First-principles data

## Y2NiRh3 in No. 166
r²SCAN results
CIELAB lightness: 81
CIELAB a*: 1
b* (CIELAB color): -1
CIELAB chroma C*: 1